Li2IrAgH6 [P-3m1] by r2SCAN → VB1–VB2 splitting 0.00 eV